Relaxed structures from a DFT study of Y on Al's site at the threading screw (c-type) dislocation in AlN (P63mc)

They can include metastable forms and reference structures, such as a clean host or a free molecule. Learned potentials proposed many of the starting structures, and made any amorphous part.

The defect in the dipole's cell (Al335N336Y, charge +2, net moment 2 μB), relaxed in r2SCAN:
672
Lattice="17.0646 -18.8737 2.4891 20.2065 18.8737 -2.4891 0 0 9.9566" pbc="T T T"
N 26.638 11.672 -1.409
N 17.384 11.671 -1.331
N 15.869 14.327 -1.334
N 20.464 11.691 -1.201
N 23.555 11.691 -1.229
N 18.921 14.405 -1.087
Al 14.233 9.896 -1.026
N 22.015 14.402 -1.037
Al 26.666 9.867 -0.865
Al 15.804 7.228 -0.823
Al 17.357 9.886 -0.765
Al 15.806 12.545 -0.824
N 20.469 17.109 -0.776
Al 25.115 7.184 -0.745
Al 20.456 9.886 -0.652
Al 23.56 9.883 -0.686
Al 25.114 12.57 -0.664
Al 17.346 4.511 -0.556
Al 18.904 7.192 -0.648
Al 22.01 7.186 -0.622
Al 18.903 12.584 -0.617
Al 22.008 12.581 -0.565
Al 20.454 4.496 -0.469
Al 23.571 4.487 -0.527
Al 17.346 15.268 -0.493
Al 20.457 15.276 -0.373
Al 18.89 1.813 -0.235
Al 22.009 1.805 -0.231
N 34.383 1.82 -0.221
N 4.912 4.506 -0.097
Al 1.795 0.884 0.109
Al 4.871 0.88 0.115
N 31.2 1.861 0.073
N 9.223 2.11 0.093
N 7.976 4.613 0.118
Al 14.093 -0.874 0.198
Al 26.519 -0.948 0.248
Al 35.962 0.884 0.165
N 32.845 4.526 0.24
Al 7.884 0.927 0.283
Al 32.785 0.916 0.305
Al 10.867 1.409 0.391
N 9.591 7.201 0.403
Al 15.755 -3.568 0.506
Al 25.061 -3.606 0.5
Al 6.44 3.6 0.493
N 11.147 9.875 0.537
N 11.036 -4.509 0.603
N 11.115 4.494 0.613
N 29.77 -4.514 0.652
Al 29.601 -1.542 0.737
N 29.719 4.512 0.696
Al 12.633 -3.566 0.838
Al 7.975 6.35 0.817
N 12.701 7.193 0.761
Al 26.585 -6.364 0.876
Al 28.042 -3.813 0.908
Al 31.322 3.545 0.934
Al 9.422 3.75 0.921
N 28.19 7.194 0.887
N 14.257 9.892 0.874
N 12.706 1.859 1.023
N 26.637 9.879 1.034
N 7.964 -4.517 1.077
N 14.243 4.512 1.1
N 26.615 4.495 1.124
N 15.807 7.197 1.077
N 17.364 9.893 1.133
N 15.818 12.588 1.07
Al 11.129 -6.308 1.19
N 31.445 -1.929 1.217
N 28.17 1.784 1.24
Al 11.107 6.313 1.172
N 25.083 7.189 1.152
N 20.454 9.894 1.249
N 23.545 9.896 1.214
N 25.098 12.596 1.237
Al 9.573 -9 1.33
Al 29.733 -6.306 1.257
N 9.485 -1.852 1.292
N 17.33 4.468 1.346
Al 29.784 6.287 1.293
N 18.899 7.179 1.252
N 21.995 7.183 1.28
Al 12.671 9 1.313
N 18.912 12.608 1.281
N 22.005 12.602 1.334
N 4.903 -4.479 1.36
N 20.437 4.472 1.432
N 23.539 4.474 1.376
N 17.349 15.319 1.397
Al 12.652 3.651 1.525
Al 28.223 8.978 1.475
Al 14.224 11.691 1.463
N 20.46 15.304 1.524
Al 8.004 -6.335 1.571
Al 9.546 -3.72 1.578
Al 31.339 -3.704 1.622
N 6.447 -1.774 1.558
N 15.719 1.746 1.582
N 25.06 1.773 1.554
Al 28.206 3.636 1.572
Al 14.226 6.333 1.568
Al 26.661 6.299 1.641
Al 15.787 9.006 1.617
N 3.366 -1.769 1.687
N 34.434 -1.751 1.659
Al 11.041 -0.985 1.733
N 18.861 1.771 1.666
N 21.974 1.77 1.669
Al 25.105 8.98 1.723
Al 26.654 11.647 1.676
Al 17.343 11.689 1.747
Al 15.744 14.393 1.735
Al 17.335 6.299 1.812
Al 18.896 8.989 1.799
Al 22.002 8.987 1.836
Al 23.556 11.68 1.85
Al 6.459 -3.621 1.936
Al 15.765 3.607 1.922
Al 20.447 6.293 1.91
Al 23.555 6.29 1.859
Al 20.448 11.687 1.875
N 17.289 -0.925 1.985
N 20.399 -0.922 1.972
N 23.475 -0.933 1.994
N 1.811 0.925 2.01
N 4.925 0.925 2.019
Al 25.106 3.604 1.953
Al 18.881 14.389 1.985
Al 22.005 14.376 2.039
Al 3.357 -3.604 2.092
N 14.104 -0.985 2.109
N 26.448 -0.942 2.098
N 10.904 0.797 2.072
Al 29.391 0.83 2.13
N 35.959 0.933 2.061
Al 18.884 3.604 2.072
Al 21.996 3.6 2.083
Al 7.945 -0.922 2.235
N 8.001 0.914 2.155
Al 14.135 0.917 2.212
Al 26.533 0.882 2.23
N 32.766 0.988 2.212
N 18.871 -14.374 2.345
N 18.859 -3.608 2.258
N 21.967 -3.616 2.268
Al 32.854 -0.928 2.322
Al 17.313 0.914 2.331
Al 23.522 0.906 2.34
Al 20.458 17.068 2.298
N 15.751 -14.368 2.444
N 20.421 -6.298 2.437
N 15.747 -3.615 2.401
N 25.07 -3.633 2.408
Al 1.808 -0.909 2.397
Al 4.904 -0.916 2.36
N 29.328 -0.894 2.357
Al 35.975 -0.909 2.411
Al 20.426 0.912 2.361
N 6.493 3.603 2.399
N 17.319 -11.684 2.524
N 20.427 -11.681 2.491
N 18.872 -8.989 2.524
N 17.315 -6.297 2.495
N 23.532 -6.313 2.526
N 23.521 -11.653 2.611
N 15.769 -8.997 2.64
N 21.977 -8.984 2.553
N 14.208 -11.668 2.707
N 25.092 -9.006 2.731
N 14.214 -6.343 2.699
N 12.657 -3.719 2.716
Al 15.775 -1.773 2.74
Al 18.865 -1.78 2.663
Al 21.948 -1.786 2.672
Al 3.361 1.781 2.692
N 8.045 6.287 2.719
N 26.631 -6.343 2.776
N 28.143 -3.706 2.763
Al 24.983 -1.797 2.784
Al 6.464 1.775 2.788
Al 34.405 1.772 2.826
N 9.593 3.578 2.804
N 31.296 3.677 2.839
Al 17.318 -15.293 2.894
Al 20.415 -15.294 2.87
N 12.646 -8.99 2.896
Al 20.42 -4.482 2.91
Al 18.875 -12.596 3.044
N 11.082 -11.671 3.009
Al 17.332 -4.483 2.972
Al 23.511 -4.495 2.986
Al 27.926 -1.847 2.967
Al 9.643 1.721 3.047
Al 4.916 4.478 2.978
Al 14.218 -15.292 3.071
Al 15.778 -12.594 3.15
Al 21.966 -12.586 3.089
Al 20.424 -9.889 3.112
Al 18.879 -7.187 3.073
Al 21.967 -7.183 3.095
N 11.093 -6.307 3.091
N 11.164 6.262 3.072
Al 17.335 -9.899 3.153
Al 23.508 -9.874 3.225
N 9.537 -8.987 3.228
Al 15.797 -7.211 3.204
N 29.756 -6.319 3.155
Al 14.262 -4.561 3.195
Al 7.998 4.482 3.238
N 29.741 6.302 3.195
N 12.71 8.976 3.213
Al 14.236 -9.89 3.337
Al 25.056 -7.206 3.271
Al 26.579 -4.536 3.266
Al 12.853 -1.999 3.263
Al 32.903 4.54 3.277
Al 12.678 -12.576 3.397
N 9.47 -3.747 3.438
Al 31.423 1.954 3.427
N 12.715 3.518 3.434
N 28.197 8.993 3.375
N 14.262 11.691 3.362
Al 26.626 -9.878 3.473
Al 12.689 -7.214 3.489
N 7.965 -6.326 3.469
N 31.287 -3.663 3.466
N 28.102 3.689 3.454
N 14.256 6.283 3.463
N 26.619 6.319 3.542
Al 9.569 7.192 3.477
N 15.81 8.988 3.514
Al 11.126 -9.897 3.636
Al 28.17 -7.202 3.575
N 11.088 -1.353 3.56
N 25.09 8.995 3.623
Al 11.126 9.9 3.618
N 17.37 11.69 3.643
N 26.651 11.684 3.576
N 15.832 14.411 3.633
Al 11.149 -4.542 3.697
Al 29.693 -4.541 3.73
Al 11.106 4.495 3.689
N 17.351 6.273 3.711
N 18.909 8.979 3.698
N 22.002 8.984 3.737
N 6.446 -3.581 3.839
N 15.797 3.564 3.817
Al 29.76 4.508 3.762
N 20.448 6.274 3.81
N 23.541 6.275 3.761
Al 12.669 7.206 3.848
N 20.463 11.693 3.777
N 23.558 11.7 3.75
Al 9.571 -7.216 3.851
N 29.676 1.27 3.855
N 25.081 3.569 3.863
N 18.921 14.402 3.887
N 22.022 14.404 3.941
N 3.353 -3.572 3.991
N 18.892 3.575 3.971
N 21.987 3.571 3.982
Al 28.22 7.199 3.957
Al 14.228 9.903 3.951
Al 9.434 -2.021 4.098
N 7.985 -0.907 4.107
N 14.203 0.847 4.122
N 26.562 0.848 4.088
Al 26.667 9.878 4.114
Al 15.792 12.593 4.125
Al 7.977 -4.595 4.191
Y 30.638 -1.548 4.223
N 32.857 -0.784 4.229
N 17.334 0.876 4.227
N 23.522 0.871 4.242
Al 27.975 1.995 4.241
Al 14.242 4.537 4.158
Al 26.627 4.567 4.232
Al 15.789 7.213 4.151
Al 25.099 7.21 4.234
Al 17.345 9.895 4.206
N 20.491 17.106 4.198
N 1.818 -0.879 4.294
N 4.922 -0.885 4.258
N 35.982 -0.872 4.301
N 20.432 0.879 4.26
Al 18.895 7.195 4.328
Al 20.451 9.889 4.326
Al 23.557 9.893 4.292
Al 25.122 12.58 4.313
Al 4.906 -4.508 4.438
Al 12.788 1.947 4.431
Al 17.336 4.508 4.422
Al 22.002 7.192 4.357
Al 18.901 12.585 4.358
Al 22.009 12.584 4.412
Al 20.446 4.5 4.508
Al 23.55 4.497 4.454
Al 17.36 15.276 4.472
N 15.837 -1.817 4.634
N 18.897 -1.811 4.563
N 21.998 -1.815 4.573
N 3.406 1.805 4.59
Al 15.785 1.817 4.625
Al 20.464 15.275 4.6
Al 6.468 -1.827 4.672
N 25.124 -1.82 4.687
Al 34.363 -1.778 4.699
N 6.575 1.791 4.687
Al 18.887 1.814 4.74
Al 25.083 1.796 4.677
N 34.463 1.847 4.722
N 17.321 -15.259 4.793
N 20.438 -15.266 4.77
N 20.436 -4.503 4.81
N 28.28 -1.869 4.848
Al 3.364 -1.811 4.767
Al 21.989 1.807 4.751
N 18.882 -12.579 4.944
N 17.331 -4.506 4.87
N 23.554 -4.511 4.889
N 4.959 4.485 4.881
N 14.204 -15.251 4.965
N 15.766 -12.571 5.049
N 21.995 -12.582 4.99
N 20.436 -9.889 5.013
N 18.88 -7.196 4.974
N 21.991 -7.197 4.996
N 17.329 -9.894 5.053
N 23.547 -9.893 5.125
N 15.786 -7.222 5.103
N 14.269 -4.612 5.095
N 13.027 -2.107 5.068
Al 17.377 -0.876 5.076
Al 20.45 -0.882 5.056
Al 23.551 -0.883 5.089
Al 1.832 0.884 5.084
Al 4.955 0.875 5.087
Al 36.007 0.888 5.129
N 9.921 1.701 5.054
N 8.088 4.48 5.123
Al 17.318 -17.089 5.201
N 14.213 -9.872 5.236
N 25.104 -7.212 5.168
N 26.675 -4.524 5.157
Al 26.733 -0.927 5.19
Al 8.152 0.879 5.184
N 32.92 4.623 5.172
N 12.656 -12.532 5.288
Al 18.894 -3.58 5.339
Al 21.99 -3.584 5.346
Al 14.365 -0.921 5.253
Al 32.981 0.906 5.337
N 31.568 2.07 5.27
Al 18.879 -14.395 5.423
N 26.67 -9.897 5.373
N 12.654 -7.202 5.391
Al 11.386 -1.403 5.37
N 9.613 7.188 5.373
Al 15.779 -14.391 5.523
N 11.094 -9.882 5.536
N 28.236 -7.195 5.474
Al 20.435 -6.282 5.517
Al 15.806 -3.597 5.463
Al 25.09 -3.59 5.498
Al 6.489 3.572 5.491
N 11.156 9.881 5.516
Al 17.336 -11.695 5.603
Al 20.43 -11.691 5.57
Al 18.885 -8.988 5.602
Al 21.979 -8.984 5.634
Al 17.343 -6.288 5.572
Al 23.533 -6.285 5.611
N 11.135 -4.491 5.597
N 29.817 -4.453 5.644
N 11.211 4.513 5.576
Al 23.523 -11.687 5.696
Al 15.799 -9.001 5.722
N 29.743 4.5 5.665
N 12.712 7.199 5.745
Al 14.241 -11.672 5.78
Al 25.08 -8.991 5.811
N 9.549 -7.188 5.75
Al 14.271 -6.349 5.798
Al 26.635 -6.295 5.85
Al 28.188 -3.524 5.835
Al 29.842 1.514 5.766
Al 9.614 3.572 5.815
Al 8.023 6.291 5.784
Al 12.827 -3.746 5.899
N 28.191 7.206 5.858
N 14.264 9.889 5.85
Al 12.683 -8.998 5.976
N 9.548 -1.853 6.009
Al 31.459 3.775 5.967
N 14.286 4.52 6.044
N 15.821 7.202 6.047
N 26.647 9.897 6.013
N 15.851 12.547 6.025
Al 11.129 -11.68 6.095
N 8.008 -4.506 6.089
N 28.027 1.944 6.06
N 26.613 4.544 6.136
N 25.083 7.205 6.134
N 17.376 9.88 6.105
Al 11.143 -6.308 6.158
Al 29.743 -6.25 6.244
Al 11.12 6.313 6.159
N 18.909 7.178 6.228
N 20.46 9.891 6.227
N 23.549 9.902 6.193
N 25.107 12.606 6.212
Al 9.577 -8.993 6.304
N 4.923 -4.464 6.339
N 12.763 1.858 6.261
N 17.351 4.48 6.323
Al 29.782 6.301 6.261
N 22.001 7.181 6.258
Al 12.678 9.004 6.292
N 18.924 12.599 6.26
N 22.012 12.603 6.312
N 20.449 4.47 6.41
N 23.547 4.467 6.355
Al 14.242 11.683 6.433
N 17.395 15.305 6.38
Al 9.599 -3.644 6.511
N 31.407 -1.643 6.486
N 15.804 1.778 6.522
Al 12.703 3.726 6.547
Al 14.247 6.339 6.538
Al 28.229 8.99 6.453
N 20.477 15.304 6.499
Al 8.024 -6.326 6.557
Al 31.345 -3.546 6.609
N 34.482 -1.761 6.604
N 6.532 -1.741 6.574
N 25.116 1.738 6.578
N 18.889 1.771 6.643
Al 28.188 3.671 6.6
Al 26.66 6.332 6.638
Al 15.795 9.005 6.592
N 3.391 -1.767 6.667
Al 11.204 0.997 6.703
N 21.999 1.764 6.654
Al 25.109 8.994 6.703
Al 17.366 11.661 6.725
Al 26.668 11.67 6.652
Al 15.859 14.287 6.732
Al 17.345 6.305 6.792
Al 23.561 6.288 6.837
Al 18.905 8.983 6.777
Al 22.009 8.986 6.814
Al 23.564 11.684 6.828
Al 6.487 -3.602 6.914
Al 15.793 3.625 6.9
Al 25.119 3.595 6.932
Al 20.454 6.29 6.889
Al 20.46 11.682 6.855
N 17.323 -0.921 6.98
N 20.435 -0.923 6.955
N 23.559 -0.936 6.98
N 11.349 -0.784 7.047
N 1.832 0.925 6.984
N 4.952 0.929 6.981
N 35.999 0.937 7.035
Al 18.917 14.374 6.968
Al 22.017 14.375 7.018
N 17.348 -17.057 7.099
Al 3.368 -3.601 7.07
N 26.776 -0.995 7.109
N 14.248 -0.906 7.125
N 8.141 0.989 7.095
Al 18.897 3.605 7.05
Al 22.006 3.596 7.064
N 18.873 -3.607 7.239
N 21.989 -3.617 7.245
Al 8.115 -0.912 7.201
Al 14.304 0.929 7.202
Al 26.735 0.923 7.194
N 32.942 0.95 7.221
N 18.895 -14.375 7.324
Al 4.938 -0.91 7.328
Al 33.021 -0.888 7.329
Al 17.348 0.92 7.319
Al 20.448 0.91 7.343
Al 23.562 0.904 7.329
Al 20.479 17.067 7.279
N 15.782 -14.354 7.422
N 20.43 -6.299 7.416
N 15.754 -3.598 7.368
N 25.109 -3.632 7.39
Al 1.828 -0.909 7.371
Al 36.012 -0.905 7.374
Al 30.342 -0.586 7.444
N 6.496 3.617 7.386
N 17.331 -11.675 7.503
N 20.444 -11.688 7.47
N 18.879 -8.987 7.502
N 21.99 -8.995 7.532
N 17.318 -6.288 7.473
N 23.544 -6.309 7.508
N 23.557 -11.694 7.591
N 15.772 -8.971 7.622
Al 18.885 -1.779 7.646
Al 21.992 -1.787 7.646
N 29.881 1.102 7.588
N 14.231 -11.632 7.679
N 25.102 -9.011 7.706
N 14.204 -6.28 7.7
N 26.655 -6.346 7.737
N 28.231 -3.682 7.743
Al 25.118 -1.783 7.719
Al 3.372 1.783 7.664
Al 6.469 1.777 7.729
N 9.589 3.723 7.693
N 8.029 6.343 7.674
Al 20.444 -15.298 7.846
N 12.656 -3.57 7.782
Al 15.783 -1.77 7.754
Al 34.466 1.797 7.836
N 31.354 3.727 7.831
Al 17.34 -15.291 7.872
N 12.648 -8.966 7.876
Al 17.33 -4.475 7.945
Al 20.432 -4.481 7.887
Al 14.246 -15.269 8.031
Al 18.886 -12.595 8.021
N 11.094 -11.658 7.997
Al 23.533 -4.485 7.969
Al 12.605 -1.714 8.022
Al 4.909 4.483 7.961
Al 15.79 -12.58 8.125
Al 21.984 -12.599 8.068
Al 17.337 -9.887 8.132
Al 20.43 -9.891 8.09
Al 18.882 -7.183 8.051
Al 21.977 -7.186 8.072
N 11.086 -6.254 8.059
N 29.783 -6.298 8.145
N 11.156 6.309 8.06
Al 23.525 -9.894 8.198
N 9.542 -8.964 8.205
Al 15.791 -7.179 8.187
Al 25.072 -7.206 8.239
Al 14.25 -4.476 8.215
Al 26.624 -4.539 8.198
Al 31.419 1.905 8.166
Al 9.394 2.003 8.244
Al 7.983 4.562 8.174
N 29.743 6.292 8.16
N 12.713 8.986 8.192
Al 14.243 -9.863 8.318
Al 28.152 -1.959 8.325
Al 32.935 4.542 8.307
N 14.271 11.677 8.335
Al 12.718 -12.521 8.382
Al 26.633 -9.883 8.446
N 9.535 -3.511 8.42
N 12.78 3.752 8.407
N 14.286 6.329 8.437
N 28.196 8.98 8.353
Al 12.68 -7.182 8.464
N 7.995 -6.275 8.453
N 31.45 -3.71 8.483
N 11.16 1.36 8.535
N 28.218 3.543 8.496
N 26.648 6.276 8.534
Al 9.556 7.211 8.458
N 15.822 8.996 8.493
Al 11.128 -9.879 8.616
Al 28.187 -7.191 8.551
N 25.094 8.977 8.602
Al 11.118 9.886 8.595
Al 11.143 -4.487 8.674
Al 29.774 -4.51 8.715
Al 11.1 4.545 8.669
N 17.36 6.279 8.693
N 23.549 6.265 8.737
N 18.917 8.974 8.678
N 22.006 8.978 8.715
Al 9.581 -7.195 8.838
N 6.454 -3.558 8.809
N 15.805 3.585 8.804
N 25.103 3.557 8.825
Al 29.814 4.508 8.759
N 20.456 6.27 8.789
Al 12.679 7.217 8.818
N 29.887 -1.358 8.916
N 18.899 3.574 8.949
Al 28.231 7.186 8.945
N 3.362 -3.571 8.969
N 21.999 3.569 8.963
Al 8.009 -4.529 9.147
N 8.049 -0.841 9.111
N 26.744 0.85 9.105
N 14.263 0.912 9.076
Al 12.814 2.026 9.067
N 4.918 -0.872 9.223
N 32.977 -0.861 9.194
N 17.328 0.889 9.219
N 20.437 0.882 9.241
N 23.56 0.873 9.222
Al 28.41 1.771 9.246
Al 26.685 4.487 9.194
Al 14.273 4.599 9.158
Al 31.586 -2.038 9.333
N 1.824 -0.876 9.27
N 36.012 -0.869 9.273
Al 4.917 -4.503 9.416
Al 9.466 -1.939 9.419
N 18.834 -1.803 9.544
N 21.949 -1.816 9.542
Al 6.468 -1.812 9.617
N 25.022 -1.842 9.604
N 3.347 1.812 9.564
N 6.409 1.821 9.624
Al 15.783 1.831 9.636
Al 25.165 1.794 9.609
N 20.444 -15.264 9.745
Al 3.368 -1.811 9.742
N 15.668 -1.788 9.654
Al 34.469 -1.808 9.722
N 17.332 -15.257 9.772
N 17.282 -4.483 9.848
N 20.408 -4.497 9.787
N 14.222 -15.24 9.936
N 18.88 -12.574 9.921
N 23.519 -4.517 9.867
N 15.77 -12.562 10.025
N 21.988 -12.579 9.967
N 17.318 -9.878 10.031
N 20.426 -9.884 9.99
N 18.861 -7.185 9.952
N 21.972 -7.194 9.971
N 12.323 -1.696 10.028
Al 17.289 -0.871 10.048
Al 20.407 -0.882 10.029
Al 23.495 -0.889 10.047
N 23.528 -9.887 10.094
N 15.751 -7.178 10.083
N 25.07 -7.244 10.137
N 26.574 -4.649 10.089
N 14.156 -4.477 10.101
N 27.884 -2.131 10.144
Al 17.339 -17.088 10.181
N 14.209 -9.862 10.215
N 12.672 -12.532 10.281
N 26.66 -9.889 10.347
Al 18.863 -3.574 10.315
Al 21.964 -3.582 10.323
Al 18.883 -14.391 10.401
N 12.633 -7.186 10.36
Al 15.789 -14.381 10.497
Al 20.425 -11.686 10.547
N 11.093 -9.879 10.513
N 28.215 -7.215 10.454
Al 20.42 -6.276 10.493
Al 17.335 -11.685 10.581
Al 18.877 -8.98 10.58
Al 21.967 -8.978 10.608
Al 17.324 -6.272 10.553
Al 23.516 -6.292 10.581
Al 23.507 -11.669 10.668
Al 15.786 -8.977 10.7
N 9.537 -7.196 10.735
Al 14.249 -11.663 10.767
Al 25.06 -9.005 10.786
Al 14.223 -6.288 10.766
Al 12.679 -8.987 10.953
Al 11.13 -11.68 11.067
N 17.307 -17.06 12.082
